DFT results

Within DSH, a neutral carbon vacancy (site 4 of 5) in triclinic MgC5P2H16O9Cl2 (space group P-1) (70-atom cell) is found to have a theoretical largest Eg near the Fermi energy of 8.963 eV and a theoretical electronic gap between occupied and empty levels of 8.963 eV.
Within LAK, hexagonal Bi2Ge3O9 (space group P63/m) is found to have a theoretical largest Eg near the Fermi energy of 3.760 eV and a theoretical electronic gap between occupied and empty levels of 3.760 eV.
Within HSE06 hybrid DFT, a free-standing 2D crystal of Sn3S2Se4 is found to have a theoretical largest Eg near the Fermi energy of 1.672 eV and a theoretical electronic gap between occupied and empty levels of 1.672 eV.
Within HISS, Be substituting for Sn in Ca2SnO4 (space group Pbam) (1 in 4) is found to have a theoretical largest Eg near the Fermi energy of 2.894 eV, a theoretical electronic gap between occupied and empty levels of 2.894 eV, a net spin magnetic moment per cell of 2 μB and a maximum spin magnetic moment on a single atom of 0.845 μB. In experiments on undoped Ca2SnO4 (Pbam), the band gap is 5.05 eV.
Phosphorus at the sulfur position (site 4 of 7) in orthorhombic Cd4Zn3S7 (space group Imm2) (1 in 14) was studied in HSE06 hybrid DFT, where its theoretical largest Eg near the Fermi energy equals 1.801 eV and its theoretical electronic gap between occupied and empty levels equals 0.000 eV.
Within RS-DDH, cubic Ba2TiPbO6 (space group Fm-3m) is found to have a theoretical largest Eg near the Fermi energy of 3.019 eV and a theoretical electronic gap between occupied and empty levels of 3.019 eV.
Within HSE06 hybrid DFT, a neutral oxygen vacancy (site 2 of 5) in trigonal PbBAsO5 (space group P31) (24-atom cell) is found to have a theoretical largest Eg near the Fermi energy of 4.097 eV and a theoretical electronic gap between occupied and empty levels of 4.097 eV.
Calcium at the zirconium position (8-fold site) in tetragonal Zr3GeO8 (space group I-42m) (1 in 6) was studied in HSE06 hybrid DFT, where its theoretical largest Eg near the Fermi energy equals 4.066 eV, its theoretical electronic gap between occupied and empty levels equals 0.748 eV, its net spin magnetic moment per cell equals 2 μB and its maximum spin magnetic moment on a single atom equals 0.447 μB.